Computed values

OH⁻-induced splitting of In(OH)2(H2O)-AsH2 (InAs model cluster) at its In–As bond under aqueous conditions, hydrolysis in 1 M etchant with 2 extra explicit solvent waters by PBE0-D3(BJ)/SMD//B3LYP-D4 (remark: this method missed its lab check; the change with temperature is unreliable; the metal has fewer neighbors than in many solids, so may react far more easily than its film; the metal may hold too few waters; ωB97M-V's barriers on metals are below measured ones) => log10(k_Eyring/s⁻¹) per bond at 80 °C with 1 mol/L etchant -4.5
the aqueous cleavage of the Si-H bond of SiH2(GeH3)-H (a cluster model of SiGe) by water (helped by H3PO4), 3 further explicit waters, etchant at 1 mol/L, direct path with no adduct by ωB97M-V/C-PCM//B3LYP-D4 (remark: this method missed its lab check; the change with temperature is unreliable) => log10(k_Eyring/s⁻¹) per bond at 80 °C with 1 mol/L etchant -10.4, log10(k_Eyring/s⁻¹) per bond at 160 °C with 1 mol/L etchant -7.8
Si-H cleavage by OH⁻(aq) in SiH(SiH3)F-H (cluster model for Si), 3 additional explicit water molecules, 1 M etchant, associative mechanism by DLPNO-CCSD(T)/CBS//B3LYP-D4 plus ωB97M-V/SMD solvation (remark: this method missed its lab check; the change with temperature is unreliable; another path, with a much lower barrier, may be taken instead; rough, as its top isn't a saddle) => log10(k_Eyring/s⁻¹) per bond at 80 °C with 1 mol/L etchant 6.4
Zr-O bond-breaking step in the wet etch of Zr(OSiH3)2(OH)-OSiH3 (cluster model of Zr silicate) by aqueous HF with H3O⁺, 1 M pre-complexed etchant, +3 explicit H2O, new metal-ligand bond forms first by r2SCAN-D4/SMD//B3LYP-D4 (remark: this method missed its lab check; the change with temperature is unreliable; the metal has fewer neighbors than in many solids, so may react far more easily than its film; the metal may hold too few waters; ωB97M-V's barriers on metals are below measured ones; forms with a further bridge, which can be much lower, were left out) => per-bond log10 TST rate (rate in s⁻¹) for 1 M preassociated etchant at T = 80 °C 7.7
HCl-mediated Ge–O bond scission in the GeO2 model cluster Ge(OGeH3)2(OH)-OGeH3 in water, 3 extra explicit H2O, [preassociated etchant] = 1 M, associative mechanism by LC-ωPBE-D3(BJ)/SMD//B3LYP-D4 (remark: this method missed its lab check; the change with temperature is unreliable) => per-bond log10 TST rate (rate in s⁻¹) for 1 M preassociated etchant at T = 80 °C 7.1
Ge(OH)3–SiH3 + H2O (aqueous Ge–Si cleavage assisted by H3PO4, SiGe cluster model), microsolvated by 3 additional H2O, c(etchant) = 1 mol/L, direct path without an adduct by PBE0-D3(BJ)/SMD//B3LYP-D4 (remark: this method missed its lab check; the change with temperature is unreliable; ωB97M-V's barriers for Ge and SiGe are far above those from measured etch rates) => log10(k_Eyring/s⁻¹) per bond at 80 °C with 1 mol/L etchant -14.2, log10(k_Eyring/s⁻¹) per bond at 160 °C with 1 mol/L etchant -11.0
aqueous cleavage of the Si-C bond of Si(OH)-CH2 at a corner of the cage Si4(CH2)6, whose other corners bear H (a cluster model of SiC) by water, explicit solvation +3 H2O, pure water, dissociative mechanism by LC-ωPBE-D3(BJ)/SMD//B3LYP-D4 (remark: this method missed its lab check; the change with temperature is unreliable) => log10 of the Eyring rate constant per bond (s⁻¹) in pure water at 80 °C -19.0, log10 of the Eyring rate constant per bond (s⁻¹) in pure water at 160 °C -14.8
aqueous oxidation of the Si-Sb bond of Si(OH)3-SbH2 (a cluster model of antimony-doped silicon) by H2O2, explicit solvation by 3 extra waters, 1 molar etchant, oxidation in more than one elementary step by LC-ωPBE-D3(BJ)/SMD//B3LYP-D4 (remark: this method missed its lab check; the change with temperature is unreliable) => log10(k_Eyring/s⁻¹) per bond at 80 °C with 1 mol/L etchant -6.7
aqueous cleavage of the Si-O bond of Si(OH)3-OB(OH)3⁻ (a cluster model of borosilicate glass) by water (helped by NH3), 3 additional explicit water molecules, 1 M etchant, associative mechanism by ωB97M-V/C-PCM//B3LYP-D4 (remark: this method missed its lab check; the change with temperature is unreliable) => log10(k_Eyring/s⁻¹) per bond at 80 °C with 1 mol/L etchant 0.9
HF-mediated W–O bond scission in the WO3 model cluster WO2(OH)-OWO2OH in water, 2 added explicit waters, c(etchant) = 1 mol/L, via initial addition of the new group to the metal by r2SCAN-D4/SMD//B3LYP-D4 (remark: this method missed its lab check; the change with temperature is unreliable; a lower path may exist; rough, as its top isn't a saddle; the metal has fewer neighbors than in many solids, so may react far more easily than its film; the metal may hold too few waters; ωB97M-V's barriers on metals are below measured ones; forms with a further bridge, which can be much lower, were left out) => log10(k_Eyring/s⁻¹) per bond at 80 °C with 1 mol/L etchant 5.7
Ge-Ge bond cleavage by F⁻ in the germanium cluster model GeH2(GeH3)-GeH3 in water, microsolvated by 4 additional H2O, c(etchant) = 1 mol/L, direct path without an adduct by PBE0-D3(BJ)/SMD//B3LYP-D4 (remark: this method missed its lab check; the change with temperature is unreliable; ωB97M-V's barriers for Ge and SiGe are far above those from measured etch rates) => log10(k_Eyring/s⁻¹) per bond at 80 °C with 1 mol/L etchant -12.2
aqueous cleavage of the Si-Si bond of SiF-Si at a corner of a ten-atom cage cut from silicon and capped with H, as on a (111) face (a cluster model of silicon) by acid hydrolysis with H3O⁺, 3 additional explicit water molecules, 1 M etchant, associative mechanism by LC-ωPBE-D3(BJ)/SMD//B3LYP-D4 (remark: this method missed its lab check; the change with temperature is unreliable; rough, as its top isn't a saddle; a lower path may exist; probably too high, as the hydronium must stay beside the bond) => log10(k_Eyring/s⁻¹) per bond at 80 °C with 1 mol/L etchant -16.4, log10(k_Eyring/s⁻¹) per bond at 160 °C with 1 mol/L etchant -12.9
aqueous cleavage of the Si-O bond of Si(OH)2F-OH by F⁻ with NH4⁺, 3 extra explicit H2O, [preassociated etchant] = 1 M, associative mechanism by ωB97M-V/C-PCM//B3LYP-D4 (remark: this method missed its lab check; the change with temperature is unreliable) => per-bond log10 TST rate (rate in s⁻¹) for 1 M preassociated etchant at T = 80 °C 5.3
the aqueous cleavage of the Si-O bond of SiF3-OSi(OH)3 (a cluster model of SiO2) by HO2⁻ (keeping its O-O bond), 3 further explicit waters, etchant at 1 mol/L, associative path by r2SCAN-D4/SMD//B3LYP-D4 (remark: this method missed its lab check; the change with temperature is unreliable) => log10(k_Eyring/s⁻¹) per bond at 80 °C with 1 mol/L etchant 6.5
aqueous Si-Ge oxidation by CH3CO3H (SiGe cluster model: Si(GeH3)(OH)F-GeH3), explicit solvation by 3 extra waters, 1 molar etchant, oxidation in more than one elementary step by ωB97M-V/C-PCM//B3LYP-D4 (remark: this method missed its lab check; the change with temperature is unreliable; ωB97M-V's barriers for Ge and SiGe are far above those from measured etch rates) => log10(k_Eyring/s⁻¹) per bond at 80 °C with 1 mol/L etchant 0.8
reaction of Si(NH2)3-N(SiH3)2 (cluster model of silicon nitride) with H2O2 in water that cleaves the Si-N bond of the cluster while leaving the O-O bond of H2O2 intact, 3 additional explicit water molecules, 1 M etchant, associative mechanism by LC-ωPBE-D3(BJ)/SMD//B3LYP-D4 (remark: this method missed its lab check; the change with temperature is unreliable; probably overstates the barrier, as another protonated group would leave first; rough, as its top isn't a saddle; ωB97M-V's Si-N barriers are far below those from measured etch rates) => log10(k_Eyring/s⁻¹) per bond at 80 °C with 1 mol/L etchant 0.4
the aqueous cleavage of the Si-H bond of Si(SiH3)3-H (a cluster model of silicon) by HF, 2 further explicit waters, etchant at 1 mol/L, associative path by PBE0-D3(BJ)/SMD//B3LYP-D4 (remark: this method missed its lab check; the change with temperature is unreliable) => log10(k_Eyring/s⁻¹) per bond at 80 °C with 1 mol/L etchant -7.0
the aqueous cleavage of the Sn-O bond of Sn(OH)F2-OSn(OH)3 (a cluster model of SnO2) by water, 3 further explicit waters, in pure water, hydrolysis by PBE0-D3(BJ)/SMD//B3LYP-D4 (remark: this method missed its lab check; the change with temperature is unreliable; the metal has fewer neighbors than in many solids, so may react far more easily than its film; the metal may hold too few waters; ωB97M-V's barriers on metals are below measured ones; forms with a further bridge, which can be much lower, were left out) => log10 of the Eyring rate constant per bond (s⁻¹) in pure water at 80 °C 5.7, log10 of the Eyring rate constant per bond (s⁻¹) in pure water at 160 °C 7.0
Ti–N bond breaking by OH⁻(aq) in the TiF3-NHTi(OH)3 cluster model of an oxidized Ti nitride surface, hydrolysis in 1 M etchant with 3 extra explicit solvent waters by ωB97M-V/C-PCM//B3LYP-D4 (remark: this method missed its lab check; the change with temperature is unreliable; rough, as its top isn't a saddle; the metal has fewer neighbors than in many solids, so may react far more easily than its film; the metal may hold too few waters; ωB97M-V's barriers on metals are below measured ones; forms with a further bridge, which can be much lower, were left out) => log10(k_Eyring/s⁻¹) per bond at 80 °C with 1 mol/L etchant 9.1
Si(CH3)(NH2)2–NHSiH3 + H2O (aqueous Si–N cleavage assisted by NH3, SiCN cluster model), 3 additional explicit water molecules, 1 M etchant, associative mechanism by ωB97M-V/C-PCM//B3LYP-D4 (remark: this method missed its lab check; the change with temperature is unreliable; ωB97M-V's Si-N barriers are far below those from measured etch rates) => log10(k_Eyring/s⁻¹) per bond at 80 °C with 1 mol/L etchant -1.8
H3PO4-mediated Si–O bond scission in the SiO2 model cluster SiF3-OSiH3 in water, 1 extra explicit H2O, etchant concentration 1 mol/L, stepwise via adduct by r2SCAN-D4/SMD//B3LYP-D4 (remark: this method missed its lab check; the change with temperature is unreliable) => log10(k_Eyring/s⁻¹) per bond at 80 °C with 1 mol/L etchant 3.0, log10(k_Eyring/s⁻¹) per bond at 160 °C with 1 mol/L etchant 3.0
the aqueous cleavage of the Si-O bond of Si(OH)F2-OSiH3 (a cluster model of SiO2) by acid hydrolysis with H3O⁺, 6 further explicit waters, etchant at 1 mol/L, associative path by r2SCAN-D4/SMD//B3LYP-D4 (remark: this method missed its lab check; the change with temperature is unreliable; probably too high, as the hydronium must stay beside the bond) => log10(k_Eyring/s⁻¹) per bond at 80 °C with 1 mol/L etchant 3.7, log10(k_Eyring/s⁻¹) per bond at 160 °C with 1 mol/L etchant 3.3
aqueous cleavage of the Sn-O bond of Sn(CH3)(OH)2-OSn(OH)2CH3 (a cluster model of a tin-oxo resist) by water (helped by NH3), hydrolysis in 1 M etchant with 3 extra explicit solvent waters by LC-ωPBE-D3(BJ)/SMD//B3LYP-D4 (remark: this method missed its lab check; the change with temperature is unreliable; the metal has fewer neighbors than in many solids, so may react far more easily than its film; the metal may hold too few waters; ωB97M-V's barriers on metals are below measured ones; forms with a further bridge, which can be much lower, were left out) => log10(k_Eyring/s⁻¹) per bond at 80 °C with 1 mol/L etchant 7.4
H2F3⁻-mediated aqueous-phase cleavage of the Si-O bond at Si(OH)2-O in the ring Si(OH)2O(SiH2O)4, standing for SiO2, 3 additional explicit water molecules, 1 M etchant, associative mechanism by ωB97M-V/C-PCM//B3LYP-D4 (remark: this method missed its lab check; the change with temperature is unreliable) => log10(k_Eyring/s⁻¹) per bond at 80 °C with 1 mol/L etchant 4.5
HF-mediated Zn–Te bond scission in the ZnTe model cluster Zn(OH)(H2O)2-TeH in water, 3 added explicit waters, c(etchant) = 1 mol/L, via initial addition of the new group to the metal by LC-ωPBE-D3(BJ)/SMD//B3LYP-D4 (remark: this method missed its lab check; the change with temperature is unreliable; a structure keeps a stray imaginary mode; the metal has fewer neighbors than in many solids, so may react far more easily than its film; the metal may hold too few waters; ωB97M-V's barriers on metals are below measured ones) => log10(k_Eyring/s⁻¹) per bond at 80 °C with 1 mol/L etchant 5.2
Si-N bond breaking by acid hydrolysis (H3O⁺ in water, Si3N4 cluster model Si(NH2)3-NH2), 1 M etchant, no further explicit water, associative path by DLPNO-CCSD(T)/CBS//B3LYP-D4 plus ωB97M-V/SMD solvation (remark: this method missed its lab check; the change with temperature is unreliable; with so few waters the barrier may be far off; ωB97M-V's Si-N barriers are far below those from measured etch rates) => log10(k_Eyring/s⁻¹) per bond at 80 °C with 1 mol/L etchant 2.7, log10(k_Eyring/s⁻¹) per bond at 160 °C with 1 mol/L etchant 4.3
aqueous cleavage of the Sn-O bond of Sn(OH)3-OIn(OH)2(H2O) (a cluster model of an oxide of In, Ga, Zn or Sn, such as IGZO or ITO) by H2O2 (keeping its O-O bond), 3 added explicit waters, c(etchant) = 1 mol/L, via initial addition of the new group to the metal by LC-ωPBE-D3(BJ)/SMD//B3LYP-D4 (remark: this method missed its lab check; the change with temperature is unreliable; the metal has fewer neighbors than in many solids, so may react far more easily than its film; the metal may hold too few waters; ωB97M-V's barriers on metals are below measured ones; forms with a further bridge, which can be much lower, were left out) => log10(k_Eyring/s⁻¹) per bond at 80 °C with 1 mol/L etchant 5.3
reaction in water in which H2O2, acting with HCl, oxidizes the Ge–Si bond of Ge(SiH3)3-SiH3 (a molecular model of SiGe), extra explicit H2O: 3, etchant: 1 M and preassociated, oxidation: single-step by r2SCAN-D4/SMD//B3LYP-D4 (remark: this method missed its lab check; the change with temperature is unreliable; ωB97M-V's barriers for Ge and SiGe are far above those from measured etch rates) => per-bond log10 TST rate (rate in s⁻¹) for 1 M preassociated etchant at T = 80 °C -1.4
the aqueous cleavage of the Si-Br bond of Si(SiH3)3-Br (a cluster model of silicon after a halogen's etch) by HF2⁻, 6 further explicit waters, etchant at 1 mol/L, associative path by LC-ωPBE-D3(BJ)/SMD//B3LYP-D4 (remark: this method missed its lab check; the change with temperature is unreliable) => log10(k_Eyring/s⁻¹) per bond at 80 °C with 1 mol/L etchant 7.2
reaction of H3PO4 with the SiF2O(SiH2O) ring (a cluster representing strained SiO2) in water that breaks the Si–O bond of SiF2-O, 3 additional explicit water molecules, 1 M etchant, associative mechanism by r2SCAN-D4/SMD//B3LYP-D4 (remark: this method missed its lab check; the change with temperature is unreliable) => log10(k_Eyring/s⁻¹) per bond at 80 °C with 1 mol/L etchant 5.8, log10(k_Eyring/s⁻¹) per bond at 160 °C with 1 mol/L etchant 6.2
HF-mediated Ge–Si bond scission in the SiGe model cluster GeH2(SiH3)-SiH3 in water, microsolvated by 6 additional H2O, c(etchant) = 1 mol/L, direct path without an adduct by LC-ωPBE-D3(BJ)/SMD//B3LYP-D4 (remark: this method missed its lab check; the change with temperature is unreliable; ωB97M-V's barriers for Ge and SiGe are far above those from measured etch rates) => log10(k_Eyring/s⁻¹) per bond at 80 °C with 1 mol/L etchant -15.0
Zr silicate Zr-O scission by OH⁻ (Zr(OSiH3)2(OH)-OSiH3 cluster, aqueous phase), hydrolysis in 1 M etchant with 3 extra explicit solvent waters by LC-ωPBE-D3(BJ)/SMD//B3LYP-D4 (remark: this method missed its lab check; the change with temperature is unreliable; the vibrations don't confirm a saddle; the metal has fewer neighbors than in many solids, so may react far more easily than its film; the metal may hold too few waters; ωB97M-V's barriers on metals are below measured ones; forms with a further bridge, which can be much lower, were left out) => log10(k_Eyring/s⁻¹) per bond at 80 °C with 1 mol/L etchant 5.3